Simulation summary

Crystal	System	Theory	Remark	Oxygen-17 quadrupolar coupling C_Q [MHz]	Quadrupolar asymmetry parameter ηQ
amorphous In-Ga-Zn-O (In:Ga:Zn = 1:4:1)	O atom (neighbours Ga at 1.91 Å (which has 4 O), Zn at 2.06 Å (3 O), Ga at 2.08 Å (5 O), In at 2.16 Å (5 O); 2.48 Å from the defect) at interstitial H (charge -1; as H on metal; nearest metals Zn at 1.6 Å, Ga at 1.8 Å, Ga at 2.4 Å, Ga at 2.8 Å and Ga at 2.9 Å)	HSE06 on r²SCAN geometries	such values missed their lab check; a learned potential made the glass; usually not the lowest form at this charge; includes a lasting rearrangement of the glass	-1.94	0.29